{"compound": "FrAuCl₃", "space_group": "#139", "system": "S_Cl defect (site 1 of 2), sublattice concentration 1/24", "method": "r2SCAN+D3(BJ)-ATM", "total spin moment per cell [Bohr magnetons]": 1, "largest local magnetic moment (spin contribution) [Bohr magnetons]": 0.532}
{"compound": "HfZrMoZn", "space_group": "#99", "system": "V_Zn⁰ defect, supercell of 32 atoms", "method": "r2SCAN meta-GGA", "average outward relaxation of the first-neighbor shell around the defect [Å]": -0.006, "maximum host-atom displacement Δr_max [Å]": 0.063}